Calculated properties

zincblende zinc sulphide, S-on-Zn antisite defect (S_Zn), spin-polarized, total moment 1 μB at charge state +1 and 0 μB at charge state 0
functional: r²SCAN
remark: one vibration describes it poorly; from an extrapolated curve; such values missed their lab check
Huang–Rhys factor in charge state +1, starting from the geometry of charge state 0: 36

low quartz (silica), Na–Ge complex (Naᵢ–Ge_Si), overall spin moment 0 μB when the defect charge is +1, 1 μB when it is 0, metastable arrangement when it is +1
functional: r²SCAN
remark: one charge is never the lowest (negative U); one vibration describes it poorly; such values missed their lab check
Huang–Rhys factor in charge state +1, starting from the geometry of charge state 0: 120
effective phonon frequency ħΩ for charge state +1 in the +1/0 configuration coordinate diagram: 21 meV
effective phonon frequency ħΩ for charge state 0 in the +1/0 configuration coordinate diagram: 27 meV
PL FWHM (0 K, hole capture, initial charge 0): 0.63 eV

m-zirconium dioxide, O-site N (N_O), O site in a shell of 3 Zr, mean radius 2.09 Å, charge states +3 and +2 with net moments of 0 μB and 1 μB respectively, the +2 state being metastable
functional: HISS
remark: one charge is never the lowest (negative U); the spin is unsure; a lower electronic state was found; one vibration describes it poorly; from an extrapolated curve; such values missed their lab check
Huang–Rhys factor in charge state +2, starting from the geometry of charge state +3: 130

alpha-aluminum oxide, Al-site Ge (Ge_Al), spin-polarized, total moment 1 μB at charge state -2 and 0 μB at charge state -3
functional: HISS
remark: one charge is never the lowest (negative U); one vibration describes it poorly; such values missed their lab check
Huang–Rhys factor in charge state -2, starting from the geometry of charge state -3: 38
effective phonon frequency ħΩ for charge state -2 in the -2/-3 configuration coordinate diagram: 39 meV
Huang–Rhys factor in charge state -3, starting from the geometry of charge state -2: 40
effective phonon frequency ħΩ for charge state -3 in the -2/-3 configuration coordinate diagram: 41 meV
PL FWHM (0 K, hole capture, initial charge -3): 0.61 eV

sinoite (disilicon dinitride oxide), O-site F (F_O), spin-polarized, total moment 0 μB at charge state +1 and 1 μB at charge state 0
functional: DD-r2SCAN
remark: one charge is never the lowest (negative U); one vibration describes it poorly; such values missed their lab check
Huang–Rhys factor in charge state +1, starting from the geometry of charge state 0: 49
effective phonon frequency ħΩ for charge state +1 in the +1/0 configuration coordinate diagram: 52 meV
effective phonon frequency ħΩ for charge state 0 in the +1/0 configuration coordinate diagram: 40 meV
PL FWHM (0 K, hole capture, initial charge 0): 0.64 eV

zirconium silicate (I4₁/amd), H interstitial (Hᵢ), overall spin moment 1 μB when the defect charge is 0, 0 μB when it is -1, metastable arrangement when it is 0
functional: r²SCAN
remark: one charge is never the lowest (negative U); one vibration describes it poorly; such values missed their lab check
Huang–Rhys factor in charge state 0, starting from the geometry of charge state -1: 37
effective phonon frequency ħΩ for charge state 0 in the 0/-1 configuration coordinate diagram: 42 meV
Huang–Rhys factor in charge state -1, starting from the geometry of charge state 0: 40
effective phonon frequency ħΩ for charge state -1 in the 0/-1 configuration coordinate diagram: 53 meV
PL FWHM (0 K, hole capture, initial charge -1): 0.62 eV

hexagonal lanthana, La-site Co (Co_La), overall spin moment 3 μB when the defect charge is -1, 2 μB when it is -2, metastable arrangement when it is -2
functional: DD-r2SCAN
remark: it has rearranged away from the named sites; one vibration describes it poorly; such values missed their lab check
Huang–Rhys factor in charge state -1, starting from the geometry of charge state -2: 47
effective phonon frequency ħΩ for charge state -1 in the -1/-2 configuration coordinate diagram: 34 meV
effective phonon frequency ħΩ for charge state -2 in the -1/-2 configuration coordinate diagram: 18 meV

β-silicon nitride, vacancy–P complex (Va_N–P_Si), N site, CN = 3 (Si), d_avg = 1.74 Å, M = 0 μB (q = +2), 1 μB (q = +1)
functional: DD-r2SCAN
remark: one charge is never the lowest (negative U); one vibration describes it poorly; such values missed their lab check
Huang–Rhys factor in charge state +2, starting from the geometry of charge state +1: 39
effective phonon frequency ħΩ for charge state +2 in the +2/+1 configuration coordinate diagram: 47 meV
Huang–Rhys factor in charge state +1, starting from the geometry of charge state +2: 27
effective phonon frequency ħΩ for charge state +1 in the +2/+1 configuration coordinate diagram: 32 meV
FWHM at 0 K of the luminescence from electron capture by a centre of charge +2: 0.41 eV

anatase titanium dioxide, vacant Ti site (Va_Ti), overall spin moment 2 μB when the defect charge is 0, 1 μB when it is -1, metastable arrangement when it is 0
functional: HISS
remark: one charge is never the lowest (negative U); one vibration describes it poorly; such values missed their lab check
Huang–Rhys factor in charge state 0, starting from the geometry of charge state -1: 85
effective phonon frequency ħΩ for charge state 0 in the 0/-1 configuration coordinate diagram: 18 meV
Huang–Rhys factor in charge state -1, starting from the geometry of charge state 0: 80
effective phonon frequency ħΩ for charge state -1 in the 0/-1 configuration coordinate diagram: 26 meV

alpha-beryllium oxide, H interstitial (Hᵢ), overall spin moment 0 μB when the defect charge is +1, 1 μB when it is 0, metastable arrangement when it is +1
functional: DD-r2SCAN
remark: one charge is never the lowest (negative U); one vibration describes it poorly; such values missed their lab check
Huang–Rhys factor in charge state +1, starting from the geometry of charge state 0: 20
effective phonon frequency ħΩ for charge state +1 in the +1/0 configuration coordinate diagram: 224 meV
Huang–Rhys factor in charge state 0, starting from the geometry of charge state +1: 39
effective phonon frequency ħΩ for charge state 0 in the +1/0 configuration coordinate diagram: 109 meV
PL FWHM (0 K, hole capture, initial charge 0): 0.81 eV

diamond-cubic germanium, P–Bi complex (P_Ge–Bi_Ge), spin-polarized, total moment 1 μB at charge state +1 and 0 μB at charge state 0
functional: HSE06
remark: one charge is never the lowest (negative U); it has rearranged away from the named sites; one vibration describes it poorly; from an extrapolated curve; such values missed their lab check
Huang–Rhys factor in charge state +1, starting from the geometry of charge state 0: 44
Huang–Rhys factor in charge state 0, starting from the geometry of charge state +1: 29

InGaZnO4 (P2/m), Li on Zn's site next to N on O's site, with its cations ordered, on the O site with 2 Ga + 2 Zn neighbours at a mean 2.03 Å, net spin 2 μB at charge +2 and 1 μB at charge +1, in a metastable form at charge +1
functional: DD-r2SCAN
remark: one charge is never the lowest (negative U); one vibration describes it poorly; such values missed their lab check
Huang–Rhys factor in charge state +2, starting from the geometry of charge state +1: 67
effective phonon frequency ħΩ for charge state +2 in the +2/+1 configuration coordinate diagram: 21 meV
Huang–Rhys factor in charge state +1, starting from the geometry of charge state +2: 49
effective phonon frequency ħΩ for charge state +1 in the +2/+1 configuration coordinate diagram: 30 meV
FWHM at 0 K of the luminescence from electron capture by a centre of charge +2: 0.45 eV

HfZrO4 (Pc), Zn on Hf's site, net spin 0 μB at charge 0 and 1 μB at charge -1
functional: HISS
remark: a lower electronic state was found; one charge is never the lowest (negative U); one vibration describes it poorly; from an extrapolated curve; such values missed their lab check
Huang–Rhys factor in charge state -1, starting from the geometry of charge state 0: 130